DFT results

Q: What does HSE06 + spin-orbit coupling give for p-type transport in hexagonal antiperovskite Ba3BiN?
A: The S at carrier concentration 1e+18 cm⁻³ and T = 300 K is 367 μV K⁻¹, the S at carrier concentration 1e+19 cm⁻³ and T = 300 K is 182 μV K⁻¹, the S at carrier concentration 1e+20 cm⁻³ and T = 300 K is 59 μV K⁻¹ and the S at carrier concentration 1e+21 cm⁻³ and T = 300 K is 25 μV K⁻¹.

Task: estimate the r2SCAN + spin-orbit coupling result for p-type transport in ordered GeTe0.75S0.25 (space group P2/c) (remark: The undoped crystal's own electrons and holes change the coefficient by 10 μV/K or more up to 10¹⁸ per cm³ at 600 K and up to 10¹⁹ at 900 K, and the second set's often at heavier doping and lower temperature too. Those values hang on the gap, and on giving electrons and holes the same relaxation time. r2SCAN usually makes a gap too narrow. HSE06 gives these bands a gap of 0.65 eV).
Answer: S at carrier concentration 1e+18 cm⁻³ and T = 300 K 313 μV K⁻¹, S at carrier concentration 1e+19 cm⁻³ and T = 300 K 160 μV K⁻¹, S at carrier concentration 1e+20 cm⁻³ and T = 300 K 106 μV K⁻¹ and S at carrier concentration 1e+21 cm⁻³ and T = 300 K 39 μV K⁻¹

Task: estimate the r2SCAN + spin-orbit coupling result for electron carriers in cesium bismuthide (space group Fm-3m) (remark: The undoped crystal's own electrons and holes change the coefficient by 10 μV/K or more up to 10¹⁸ per cm³ at 900 K, and the second set's often at heavier doping and lower temperature too. Those values hang on the gap, and on giving electrons and holes the same relaxation time. r2SCAN usually makes a gap too narrow. HSE06 gives these bands a gap of 0.54 eV).
Answer: S at carrier concentration 1e+18 cm⁻³ and T = 300 K -261 μV K⁻¹, S at carrier concentration 1e+19 cm⁻³ and T = 300 K -99 μV K⁻¹ and S at carrier concentration 1e+20 cm⁻³ and T = 300 K -39 μV K⁻¹

Task: estimate the r2SCAN + spin-orbit coupling result for p-type transport in T-yttrium tantalate.
Answer: S at carrier concentration 1e+18 cm⁻³ and T = 300 K 732 μV K⁻¹, S at carrier concentration 1e+19 cm⁻³ and T = 300 K 534 μV K⁻¹, S at carrier concentration 1e+20 cm⁻³ and T = 300 K 339 μV K⁻¹ and S at carrier concentration 1e+21 cm⁻³ and T = 300 K 159 μV K⁻¹

Task: estimate the HSE06 + spin-orbit coupling result for p-type transport in lithium orthotellurate (space group R-3).
Answer: S at carrier concentration 1e+18 cm⁻³ and T = 300 K 822 μV K⁻¹, S at carrier concentration 1e+19 cm⁻³ and T = 300 K 623 μV K⁻¹, S at carrier concentration 1e+20 cm⁻³ and T = 300 K 425 μV K⁻¹ and S at carrier concentration 1e+21 cm⁻³ and T = 300 K 225 μV K⁻¹

Q: What does r2SCAN + spin-orbit coupling give for p-type transport in CuCoZrS4 (space group Imma) (remark: The undoped crystal's own electrons and holes change the coefficient by 10 μV/K or more up to 10¹⁸ per cm³ at 300 K, up to 10²⁰ at 600 K and up to 10²⁰ at 900 K, and the second set's often at heavier doping and lower temperature too. Those values, of which some even have their sign reversed, hang on the gap, and on giving electrons and holes the same relaxation time. r2SCAN usually makes a gap too narrow)?
A: The S at carrier concentration 1e+18 cm⁻³ and T = 300 K is 539 μV K⁻¹, the S at carrier concentration 1e+19 cm⁻³ and T = 300 K is 400 μV K⁻¹, the S at carrier concentration 1e+20 cm⁻³ and T = 300 K is 212 μV K⁻¹ and the S at carrier concentration 1e+21 cm⁻³ and T = 300 K is 66 μV K⁻¹.

Q: What does r2SCAN + spin-orbit coupling give for p-type transport in LiHoS2 (space group R-3m)?
A: The S at carrier concentration 1e+18 cm⁻³ and T = 300 K is 577 μV K⁻¹, the S at carrier concentration 1e+19 cm⁻³ and T = 300 K is 378 μV K⁻¹, the S at carrier concentration 1e+20 cm⁻³ and T = 300 K is 182 μV K⁻¹ and the S at carrier concentration 1e+21 cm⁻³ and T = 300 K is 54 μV K⁻¹.

Q: What does HSE06 + spin-orbit coupling give for electron carriers in Cu3NbO4 (space group I-42m)?
A: The S at carrier concentration 1e+18 cm⁻³ and T = 300 K is -411 μV K⁻¹, the S at carrier concentration 1e+19 cm⁻³ and T = 300 K is -219 μV K⁻¹ and the S at carrier concentration 1e+20 cm⁻³ and T = 300 K is -70 μV K⁻¹.

Task: estimate the HSE06 + spin-orbit coupling result for p-type transport in Cu2ScInO4 (space group P-3m1).
Answer: S at carrier concentration 1e+18 cm⁻³ and T = 300 K 776 μV K⁻¹, S at carrier concentration 1e+19 cm⁻³ and T = 300 K 577 μV K⁻¹, S at carrier concentration 1e+20 cm⁻³ and T = 300 K 379 μV K⁻¹ and S at carrier concentration 1e+21 cm⁻³ and T = 300 K 184 μV K⁻¹

Q: What does r2SCAN + spin-orbit coupling give for electron carriers in ordered Ge0.4375Si0.5625 (space group P1) (remark: The undoped crystal's own electrons and holes change the coefficient by 10 μV/K or more up to 10¹⁸ per cm³ at 600 K and up to 10¹⁹ at 900 K, and the second set's often at heavier doping and lower temperature too. Those values hang on the gap, and on giving electrons and holes the same relaxation time. r2SCAN usually makes a gap too narrow. HSE06 gives these bands a gap of 1.00 eV)?
A: The S at carrier concentration 1e+18 cm⁻³ and T = 300 K is -516 μV K⁻¹, the S at carrier concentration 1e+19 cm⁻³ and T = 300 K is -320 μV K⁻¹, the S at carrier concentration 1e+20 cm⁻³ and T = 300 K is -139 μV K⁻¹ and the S at carrier concentration 1e+21 cm⁻³ and T = 300 K is -38 μV K⁻¹.

Task: estimate the HSE06 + spin-orbit coupling result for p-type transport in MgPdTeO6 (space group P-31c).
Answer: S at carrier concentration 1e+18 cm⁻³ and T = 300 K 779 μV K⁻¹, S at carrier concentration 1e+19 cm⁻³ and T = 300 K 581 μV K⁻¹, S at carrier concentration 1e+20 cm⁻³ and T = 300 K 383 μV K⁻¹ and S at carrier concentration 1e+21 cm⁻³ and T = 300 K 188 μV K⁻¹

Task: estimate the HSE06 + spin-orbit coupling result for holes in Mg2CdO3 (space group P-3m1).
Answer: S at carrier concentration 1e+18 cm⁻³ and T = 300 K 787 μV K⁻¹, S at carrier concentration 1e+19 cm⁻³ and T = 300 K 589 μV K⁻¹, S at carrier concentration 1e+20 cm⁻³ and T = 300 K 392 μV K⁻¹ and S at carrier concentration 1e+21 cm⁻³ and T = 300 K 199 μV K⁻¹